Calculated properties

r²SCAN gives Sn2GeO3 in C2/c a mean O-site bond distance (CN = 6) of 2.418 angstrom.